Simulation summary

With a search for surface states (r2SCAN), we obtain for cubic SiTe3O8 (space group Ia-3, #206) (face: (1 0 0)) (remark: a learned potential puts a cut that couldn't be used 0.64 J/m² lower) a calculated energy range of the band gap covered by surface states of 1.75 eV, a calculated intrusion of filled surface bands into the bulk gap of 0.55 eV and a calculated extent of unoccupied surface states into the band gap of 1.20 eV.
Calculations on La9O9(O3)(O2)4 (space group Cm) with r2SCAN yield a bulk modulus B0 of 95 GPa.
With r2SCAN, we obtain for tetragonal Mo3As (space group P4/nmm, #129) a ΔHf of 0.0 eV per atom.
Calculations on triclinic CuTaW3O12 (space group P-1, #2) with HSE06 yield a calculated min. direct gap of 1.33 eV, a theoretical density of 7.65 g cm⁻³ and an energy relative to competing phases of 43 meV per atom.
Calculations on orthorhombic MgFeO2 (space group Amm2, #38) (ion: O, by: vacancy, directions: 1) with r2SCAN+U (on a learned potential's structures, which DFT didn't relax again where its forces were small, with any size correction from that potential's own relaxations) (remark: here with no correction for the supercell's size) yield an O vacancy migration barrier along the lowest-energy path of 1.34 eV.
Calculations on half-Heusler NbRuSb with HSE06 yield a calculated min. direct gap of 2.33 eV.
With r2SCAN, we obtain for tetragonal PdTi39N40 (space group I4/m, #87) a theoretical density of 5.51 g cm⁻³, a cohesive energy of 6.59 eV per atom and a Fermi-level density of states of 0.40 per eV per atom.
Calculations on LiAlC (space group F-43m) with PBE0 yield a magnetic moment per atom of 0.0 Bohr magnetons per atom.
Calculations on β-silicon carbide with RPA on RPBE's orbitals, for r2SCAN's lowest face yield a RPA surface energy of 3.34 J/m2.
Calculations on monoclinic InSbO2F4 (space group P21/c, #14) with r2SCAN+rVV10 yield a bulk modulus B0 of 65 GPa.
With r2SCAN, we obtain for orthorhombic RhSn10Ge4AsO32 (space group Fmmm, #69) a shear modulus of 104 GPa and a Young's modulus of 269 GPa.
With r2SCAN, we obtain for the (110) facet of orthorhombic Gd3In5 (space group Cmcm, #63) a surface energy γ of 1.0 J/m2.
Calculations on tetragonal Ta4ReAu2 (space group I4/mmm, #139) with r2SCAN yield a ΔHf of -0.2 eV per atom.
Calculations on trigonal Hf2Zr2Pb3B3 (space group P3m1, #156) with r2SCAN (remark: the magnetic order is undecided) yield a magnetic moment per atom of 0.1 Bohr magnetons per atom.
Calculations on monoclinic Na5Ta12N20 (space group C2/m, #12) with r2SCAN yield a bulk modulus B0 of 175 GPa.
Calculations on tetragonal Hf5Sb3 (space group I4/mcm, #140) with r2SCAN yield a ΔHf of -0.5 eV per atom.
With HSE06, we obtain for monoclinic GeSi14C15 (space group Cm, #8) a calculated E_gap of 2.8 eV.
Calculations on tetragonal Mg2TiO2N (space group I4/mmm, #139) with r2SCAN+rVV10 yield a ΔHf of -2.6 eV per atom.
With HSE06, we obtain for orthorhombic scandium oxyiodide (space group Pmmn, #59) a calculated E_gap of 3.1 eV.
Calculations on La2Pt2O7 (space group Fd-3m) with r2SCAN yield a ΔHf of -2.1 eV per atom.
Calculations on monoclinic K2SeS4 (space group C2, #5) with r2SCAN+rVV10 yield a magnetic moment per atom of 0.0 Bohr magnetons per atom.
With r2SCAN+rVV10, we obtain for Ge2TeS3 (space group Cmm2) a cell volume per atom of 26 Å3/atom.
With r2SCAN, we obtain for monoclinic MgHf2N3 (space group C2/m, #12) a ΔHf of -1.7 eV per atom.
With r2SCAN, we obtain for the (051) facet of orthorhombic Ti2Si (space group Immm, #71) a surface energy γ of 2.0 J/m2.